1. Al5N2P2Bi in I-4m2: HSE06 (remark: doubtful) electronic density of states near the Fermi level (within about 0.2 eV) 0.193 states/eV per atom
2. Mn2Ir3Ge in P63/mmc: PBEsol+SOC (remark: not the ground state) total magnetic moment per atom 1.41 μB/atom
3. Au3CaGa in I4mm: MACE-MPA-0 (machine-learned potential) isotropic shear modulus μ (Hill approximation) 6.81 GPa, VRH Young's modulus 19.78 GPa, stiffness matrix element C11 67.90 GPa, stiffness matrix element C12 64.36 GPa, stiffness matrix element C13 74.79 GPa, stiffness matrix element C33 111.5 GPa
4. AlCl6Y in C2, +2% biaxial strain in the (001) plane: r²SCAN+D3(BJ) (remark: doubtful) direction-averaged hole mass m_h (harmonic mean) 1.764 m₀
5. Pt3Se5Te3V in P3m1: HSE06 theoretical energy band gap 0.00 eV
6. Cr2Mg2O7 in C2/m, spins up-up-down: r²SCAN total magnetic moment per atom 0.06 μB/atom
7. Ti3Sn in Pm-3m, +3.38% shear strain between [110] and [001]: r²SCAN electronic density of states near the Fermi level (within about 0.2 eV) 1.233 states/eV per atom, E(ε) − E(0) 6.282 meV atom⁻¹, shear stress σ_s 3.284 GPa
8. MgTiCl6 in R-3: PBEsol volume per atom 22.1 Å3/atom
9. UReB3 in P63/mmc, +1.6% uniaxial strain along [11-20]: MACE-MPA-0 (machine-learned potential) (remark: without LO-TO splitting) highest-frequency Γ mode without LO–TO splitting 850 cm⁻¹
10. Co3MoRuW in R3m: PBEsol total magnetic moment per atom 0.37 μB/atom
11. CMoNTi in R3m, on the lattice of TiZrCN: PBEsol theoretical energy band gap 0.00 eV
12. GaLaO3 in Imma: SevenNet-0+D3(BJ) (machine-learned potential) formation energy per atom -2.82 eV per atom
13. Hg4Se2SnTe3 in Imm2: GAM electronic density of states near the Fermi level (within about 0.2 eV) 0.281 states/eV per atom
14. Pb3SeTe2 in I4/mmm, at 3 GPa: MACE-MPA-0 (machine-learned potential) volume per atom 31.6 Å3/atom
15. AsBCl5GeH3Si in P2_1/m, at 1 GPa: GW (G0W0@r²SCAN) theoretical E_g (direct) 4.778 eV
16. CoPd5Pt in R3m: MACE-MPA-0 (machine-learned potential) stiffness matrix element C44 47.93 GPa, ν_H 0.346, longitudinal wave velocity of the polycrystalline aggregate 4.472 km s⁻¹, v_t (polycrystal) 2.168 km s⁻¹, elastic Debye temperature θ_D 294.7 K
17. Ge4Sc8Se3Te in R-3m: r²SCAN isotropic shear modulus μ (Hill approximation) 48.44 GPa, VRH Young's modulus 120.1 GPa, stiffness matrix element C11 136.3 GPa, stiffness matrix element C12 44.37 GPa, stiffness matrix element C13 49.88 GPa, stiffness matrix element C33 132.5 GPa
18. InTe2 in P6_3/mmc: LDA (remark: doubtful: it includes the strain energy of another functional's geometry) formation energy per atom -0.02 eV per atom
19. BMg2Pd6 in Fm-3m: HSE06 electronic density of states near the Fermi level (within about 0.2 eV) 0.183 states/eV per atom
20. Br6GeSr in Fm-3m: SCAN theoretical E_g (direct) 0.564 eV
21. AgAl2NaTe4 in I-4: AM05 direction-averaged hole mass m_h (harmonic mean) 0.406 m₀
22. Al6CrHf in P4/mmm, spins parallel: HSE06 total magnetic moment per atom 0.33 μB/atom
23. MgNbOsAl in F-43m: vdW-DF volume per atom 16.2 Å3/atom
24. CuGa2S2Sb in I-4m2, on the lattice of CuGa2AsS2: HSE06 theoretical energy band gap 0.53 eV